Computed values

We ran HSE06 on an O vacancy near the interface of amorphous Al2O3 on amorphous InGaZn4O7 (6.4 Å into the amorphous InGaZn4O7 from interface 1) (remark: one site in one model; a metastable level; the glass itself may hold the carrier; a lower structure may be missing; this method missed its lab check) and found that its transition level above valence band of amorphous InGaZn4O7 (+2/+1) is 2.41 eV.

When a-HfO2/a-InGaZn4O7 interface with a nearby oxygen vacancy (a-HfO2 side, 5.5 Å from interface 2, site with 4 Hf nearest neighbors) is calculated with TASK (remark: one site in one model; one charge is only metastable; a nearby site is lower; a lower state of another sort isn't counted; not converged with the cell's size; a lower structure may be missing; the same calculation in HSE06 missed its lab check), the transition level above valence band of amorphous InGaZn4O7 (+2/0) is 3.31 eV.